First-principles data

| crystal | space group | functional | formation enthalpy [eV per atom] |
|---|---|---|---|
| SrAu2Ge2 | P4/nmm | DFT-r2SCAN | -0.51 |